{"compound": "GaO6V3", "space_group": "#206", "method": "r2SCAN+U", "maximum local magnetic moment [Bohr magnetons]": 1.52, "saturation magnetisation μ_0M_s [T]": 0.00, "energy change from FM to the most stable non-FM ordering [meV per magnetic atom]": -13}
{"compound": "Mn2Se4Ti", "space_group": "#65", "method": "r²SCAN", "maximum local magnetic moment [Bohr magnetons]": 4.33, "saturation magnetisation μ_0M_s [T]": 0.00, "energy change from FM to the most stable non-FM ordering [meV per magnetic atom]": -41}
{"compound": "Ba3SrO3", "space_group": "P4/nmm", "method": "r²SCAN", "maximum local magnetic moment [Bohr magnetons]": 0.06, "saturation magnetisation μ_0M_s [T]": 0.00, "magnitude of the spin polarisation P at the Fermi energy [%]": 6, "energy change from FM to the most stable non-FM ordering [meV per magnetic atom]": 161}
{"compound": "Fe4Se5V", "space_group": "#12", "method": "r2SCAN+rVV10", "maximum local magnetic moment [Bohr magnetons]": 3.25, "saturation magnetisation μ_0M_s [T]": 0.00, "magnitude of the spin polarisation P at the Fermi energy [%]": 0.00}
{"compound": "Sc2SiTi", "space_group": "#57", "method": "r²SCAN", "remark": "the magnetic order is undecided", "maximum local magnetic moment [Bohr magnetons]": 0.72, "saturation magnetisation μ_0M_s [T]": 0.02, "magnitude of the spin polarisation P at the Fermi energy [%]": 5, "energy change from FM to the most stable non-FM ordering [meV per magnetic atom]": -4}
{"compound": "Cd3Co2LiS13TlZn7", "space_group": "#8", "method": "r²SCAN", "maximum local magnetic moment [Bohr magnetons]": 2.35, "saturation magnetisation μ_0M_s [T]": 0.00, "energy change from FM to the most stable non-FM ordering [meV per magnetic atom]": -79.4}
{"compound": "O5RuV", "space_group": "#9", "method": "r2SCAN+rVV10", "maximum local magnetic moment [Bohr magnetons]": 1.00, "saturation magnetisation μ_0M_s [T]": 0.00, "energy change from FM to the most stable non-FM ordering [meV per magnetic atom]": -141}
{"compound": "GeMo2Ti6", "space_group": "#148", "method": "r²SCAN", "remark": "the magnetic order is undecided", "maximum local magnetic moment [Bohr magnetons]": 0.41, "saturation magnetisation μ_0M_s [T]": 0.24, "magnitude of the spin polarisation P at the Fermi energy [%]": 14, "energy change from FM to the most stable non-FM ordering [meV per magnetic atom]": 1}